Calculated properties

Ni5InP (P4/mmm), Ag substituting for Ni (12-fold site), 1 in 20
functional: r2SCAN+rVV10
density of states within about 0.4 eV of the Fermi energy: 0.374 states/eV per atom

Nb2MoGa2 (P4/mbm), (100) surface, 13.5 Å film
functional: PBEsol+DMFT
largest long-lived d-shell local moment in the paramagnetic state: 0.152 Bohr magnetons
maximum short-time (τ = 0) d-shell moment: 1.794 Bohr magnetons
quasiparticle mass renormalization: 1.111

Ba1 In1 Pt1 Zn1 (R3m, No. 160), (11-20)-oriented surface, 9.0 Å thick film
functional: HISS+SOC
theoretical band gap: 0.00 eV

Al1 Pd2 Sr1 (R-3m, No. 166), (11-20)-oriented surface, 8.7 Å thick film
functional: DFT (PBEsol)
density of states within about 0.2 eV of the Fermi energy: 0.518 states/eV per atom

Rh1 Ru1 V1 Zn1 (F-43m, No. 216), (110)-oriented surface, 4.2 Å thick film
functional: HISS+SOC
theoretical band gap: 0.00 eV

ordered Cd0.6Zn0.4Se0.4Te0.6 (Imm2, No. 44), (100)-oriented surface, 6.5 Å thick film
functional: PBEsol+D3(BJ)
remark: doubtful: it includes the strain energy of another functional's geometry
γ_surf: 0.52 J/m^2

Hf4 Mo1 Pd1 (P4/mmm, No. 123), (110)-oriented surface, 7.0 Å thick film
functional: r2SCAN+D3(BJ)
E_vac − EF: 4.24 eV

Fe1 Hf4 Pt1 (P4/mcc, No. 124), (101)-oriented surface, 8.3 Å thick film
functional: HSE06 hybrid DFT
E_vac − EF: 3.85 eV

Cd1 Cs1 Li1 Te2 (I-4m2, No. 119), (100)-oriented surface, 11.5 Å thick film
functional: mBEEF
VBM depth below vacuum: 4.80 eV

O6 Pt1 Sr1 W1 (P312, No. 149), neutral interstitial F (F_i), 27-atom supercell
functional: HSE06 hybrid DFT
theoretical widest band gap in the vicinity of the Fermi level: 1.917 eV
theoretical HOMO-LUMO energy gap ΔEHL: 1.917 eV
net magnetic moment of the simulation cell (spin only): 1 Bohr magnetons
largest local spin magnetic moment μ_spin: 0.545 Bohr magnetons

P1 Sb1 Sn1 Sr2 (P21/m, No. 11), (010)-oriented surface, 17.6 Å thick film
functional: HISS
theoretical band gap: 0.80 eV

Mo2 Nb1 S10 W2 (Cm, No. 8), two-dimensional (2D) nanosheet, N = 2 layers
functional: HSEsol
density of states within about 0.2 eV of the Fermi energy: 0.175 states/eV per atom